Simulation summary

Compound; Space group; System; Theory; Remark; Result
GaAl3AsSb3; P3m1; (11-20) surface, 4.3 Å film; LDA; doubtful: it includes the strain energy of another functional's geometry; surface formation energy 0.55 J/m^2
Zr2AuC; Cmcm; -; PBEsol; -; DOS within ~0.2 eV of EF 0.624 states/eV per atom
TiPd2; I4/mmm; lithium incorporated on the palladium sublattice (Li_Pd), substituted fraction x = 1/18; r²SCAN; -; DOS within ~0.4 eV of EF 0.579 states/eV per atom
Fr2Na3Br5; C2/m; (010) surface, 9.3 Å film; rMS-RPBEl; doubtful: it includes the strain energy of another functional's geometry; surface formation energy 0.12 J/m^2